DFT results

Crystal	Case	Theory	Remark	Result
gaseous CF3OCH3	name: methyl trifluoromethyl ether	r²SCAN-D4//ωB97X-D3(BJ)	-	adiabatic IP 11.03 eV
gaseous PCl5	name: phosphorus pentachloride	PBE0-D3(BJ)//ωB97X-D3(BJ)	not checked against measurements	adiabatic ionisation energy (cation relaxes to weakly associated fragments) 9.14 eV; vertical first electron affinity 1.63 eV; electron affinity (adiabatic) 2.90 eV; vertical photodetachment energy of the anion 3.89 eV
gaseous InCl(OEt)	name: chloro(ethoxo)indium	r²SCAN-D4//ωB97X-D3(BJ)	not checked against measurements; the ion is at best metastable	adiabatic IP 7.63 eV
gaseous CdF2	name: cadmium difluoride	ωB97M-V//ωB97X-D3(BJ)	not checked against measurements	adiabatic IP 12.87 eV; vertical first electron affinity 0.51 eV; electron affinity (adiabatic) 1.32 eV; vertical photodetachment energy of the anion 2.44 eV
gaseous RuCl2(CO)2	name: dicarbonyldichlororuthenium	PBE0-D3(BJ)//ωB97X-D3(BJ)	not checked against measurements; a ground state's spin is unsure	adiabatic IP 9.33 eV
gaseous RuI2(CO)3	name: tricarbonyldiiodoruthenium	ωB97M-V//ωB97X-D3(BJ)	not checked against measurements	adiabatic ionization energy (rearranged cation) 8.25 eV; electron affinity (adiabatic) 2.89 eV
gaseous GaClBr2	name: dibromochlorogallium	CCSD(T)//ωB97X-D3(BJ)	not checked against measurements	adiabatic IP 10.61 eV; vertical first electron affinity 0.63 eV; electron affinity (adiabatic) 1.94 eV; vertical photodetachment energy of the anion 3.16 eV
gaseous EtCp	name: ethylcyclopentadienyl radical	r²SCAN-D4//ωB97X-D3(BJ)	a ground state's spin is unsure	adiabatic IP 7.76 eV
gaseous GeF2	name: difluorogermylene	r²SCAN-D4//ωB97X-D3(BJ)	not checked against measurements	adiabatic IP 11.37 eV; vertical first electron affinity 0.70 eV; electron affinity (adiabatic) 0.86 eV; vertical photodetachment energy of the anion 1.02 eV
gaseous InCl2(OSiH3)	name: dichloro(siloxo)indium	r²SCAN-D4//ωB97X-D3(BJ)	not checked against measurements; the ion is at best metastable	adiabatic IP 9.70 eV
gaseous CH3CH2CH2CH2S	-	ωB97M-V//ωB97X-D3(BJ)	not checked against measurements	adiabatic ionization energy (rearranged cation) 6.12 eV
gaseous NiCl(NH2)	name: amidochloronickel	ωB97M-V//ωB97X-D3(BJ)	not checked against measurements; a ground state's spin is unsure; spin-contaminated	adiabatic IP 9.50 eV
gaseous TiEtCl	name: chloro(ethyl)titanium	CCSD(T)//ωB97X-D3(BJ)	not checked against measurements	adiabatic IP 6.79 eV
gaseous C3F3	name: trifluoropropargyl radical	r²SCAN-D4//ωB97X-D3(BJ)	-	adiabatic IP 8.19 eV
gaseous SbH2Ph	name: dihydrido(phenyl)antimony	CCSD(T)//ωB97X-D3(BJ)	not checked against measurements	adiabatic IP 8.38 eV
gaseous ReO3	name: rhenium trioxide	PBE0-D3(BJ)//ωB97X-D3(BJ)	not checked against measurements	adiabatic IP 10.60 eV; vertical first electron affinity 3.18 eV; electron affinity (adiabatic) 3.39 eV; vertical photodetachment energy of the anion 3.57 eV
gaseous Se(CF3)2	name: bis(trifluoromethyl)selenium	r²SCAN-D4//ωB97X-D3(BJ)	not checked against measurements	adiabatic IP 9.90 eV; electron affinity (adiabatic) 0.94 eV; vertical photodetachment energy of the anion 2.65 eV
gaseous NCl2Br	name: bromodichloroamine	ωB97M-V//ωB97X-D3(BJ)	not checked against measurements	adiabatic IP 9.32 eV; vertical first electron affinity 1.18 eV; EA_ad (anion greatly elongated) 2.50 eV
gaseous GaO2	name: gallium dioxide	PBE0-D3(BJ)//ωB97X-D3(BJ)	not checked against measurements; a ground state's spin is unsure	adiabatic IP 10.31 eV
gaseous CBr3	name: tribromomethyl radical	ωB97M-V//ωB97X-D3(BJ)	-	adiabatic IP 7.78 eV
gaseous GaMe2(NHMe)	name: dimethyl(methylamido)gallium	PBE0-D3(BJ)//ωB97X-D3(BJ)	not checked against measurements	adiabatic IP 7.74 eV
gaseous CF2Br	name: bromodifluoromethyl radical	B2GP-PLYP-D3(BJ)//ωB97X-D3(BJ)	-	adiabatic IP 8.36 eV
gaseous TaO2H	name: hydridodioxotantalum	B2GP-PLYP-D3(BJ)//ωB97X-D3(BJ)	not checked against measurements	adiabatic ionization energy (rearranged cation) 8.00 eV; vertical first electron affinity 1.97 eV; electron affinity (adiabatic) 2.12 eV; vertical photodetachment energy of the anion 2.29 eV
gaseous FeOF	name: fluorooxoiron	CCSD(T)//ωB97X-D3(BJ)	not checked against measurements; a ground state's spin is unsure; spin-contaminated	adiabatic IP 10.77 eV